Computed values

GGA-PBEsol gives ScGaInAlO6 (Cm) (+0.8% uniaxial strain along [010]) a calculated energy band gap of 2.85 eV.